Co2Ni5Pd [Pm]
functional: RPA@PBEsol
remark: doubtful: it includes the strain energy of another functional's geometry
energy of mixing ΔE_mix (reference states: CoNi3 and CoPd3, both in space group R-3m): 27.83 meV per atom